* CF3COOH(ads) on bare α-phase Al2O3(0001), coverage 0.73 per nm², reacted: split into C2O2F3 (on Al) and H (on O), 1 O-H bond opened: r2SCAN+rVV10 (remark: not checked against measurements; other products may be lower) reactive adsorption energy from the gas (negative if exothermic) -2.65 eV